DFT results

| Compound | Space group | Case | Functional | Remark | Result |
|---|---|---|---|---|---|
| monoclinic HfO2 | P2_1/c | v_O-v_O, on the O site with 4 Hf neighbours at a mean 2.20 Å and the O site with 3 Hf neighbours at a mean 2.08 Å, net spin 1 μB at charge +1 and 0 μB at charge 0 | DFT (r2SCAN) | the host also self-traps holes; such values missed their lab check | photoluminescence linewidth at 0 K for recombination of a valence-band hole with the defect in charge state 0 0.43 eV |
| wurtzite GaN | P63mc | Fe on Ga's site next to interstitial H, net spin 5 μB at charge +1 and 4 μB at charge 0, in a metastable form at charge 0 | HISS | a lower electronic state was found; such values missed their lab check | emission FWHM at 0 K for electron capture in charge state +1 0.47 eV; photoluminescence linewidth at 0 K for recombination of a valence-band hole with the defect in charge state 0 0.37 eV |
| Si | - | Bi_Si-Au_Si, net spin 3 μB at charge +1 and 2 μB at charge 0, in a metastable form at charge 0 | hybrid DFT (HSE06) | the spin is unsure; such values missed their lab check | emission FWHM at 0 K for electron capture in charge state +1 0.08 eV; photoluminescence linewidth at 0 K for recombination of a valence-band hole with the defect in charge state 0 0.08 eV |
| α-quartz SiO2 | P3221 | Tc on Si's site, net spin 4 μB at charge -1 and 3 μB at charge -2 | DD-r2SCAN | such values missed their lab check | photoluminescence linewidth at 0 K for recombination of a valence-band hole with the defect in charge state -2 0.57 eV |
| ordered Hf0.5Zr0.5O2 | Pc | S_O, on the O site with 2 Hf + 2 Zr neighbours at a mean 2.19 Å, net spin 1 μB at charge +5 and 0 μB at charge +4, in a metastable form at charge +5 | DD-r2SCAN | it has rearranged away from the named sites; one charge is never the lowest (negative U); an unsure charge correction; a lower structure may be missing; such values missed their lab check | emission FWHM at 0 K for electron capture in charge state +5 0.55 eV |
| cubic C | Fd-3m | v_C-Be_C, net spin 2 μB at charge -2 and 1 μB at charge -3 | HISS | an unsure charge correction; such values missed their lab check | emission FWHM at 0 K for electron capture in charge state -2 0.25 eV; photoluminescence linewidth at 0 K for recombination of a valence-band hole with the defect in charge state -3 0.26 eV |
| 4H-SiC | P6_3mc | Si_C-Mg_Si, on the hexagonal site of Si and the quasi-cubic site of C, net spin 1 μB at charge +1 and 0 μB at charge 0, in a metastable form at charge 0 | HISS | it has rearranged away from the named sites; one charge is never the lowest (negative U); such values missed their lab check | emission FWHM at 0 K for electron capture in charge state +1 0.40 eV; photoluminescence linewidth at 0 K for recombination of a valence-band hole with the defect in charge state 0 0.28 eV |
| c-BN | - | v_B, net spin 3 μB at charge 0 and 2 μB at charge -1 | hybrid DFT (HSE06) | such values missed their lab check | photoluminescence linewidth at 0 K for recombination of a valence-band hole with the defect in charge state -1 0.55 eV |
| alpha-Al2O3 | - | Pb_Al, net spin 0 μB at charge +1 and 1 μB at charge 0 | DFT (r2SCAN) | such values missed their lab check | emission FWHM at 0 K for electron capture in charge state +1 0.68 eV; photoluminescence linewidth at 0 K for recombination of a valence-band hole with the defect in charge state 0 0.62 eV |